Computed values

With DFT-r2SCAN, we obtain for an In atom (bonded to 5 O; 3.46 Å from the defect) at an O vacancy (charge +2; the missing O was bonded to 2 In and 2 Zn; nearest metals In at 2.0 Å, In at 2.2 Å, Zn at 2.6 Å, Zn at 2.9 Å and Zn at 3.1 Å) in amorphous In-Ga-Zn oxide (In:Ga:Zn = 3:1:1) (remark: such values missed their lab check, which had only other elements; a learned potential made the glass; includes a lasting rearrangement of the glass) a ¹¹⁵In C_Q of 287 MHz and an electric field gradient asymmetry parameter of 0.41.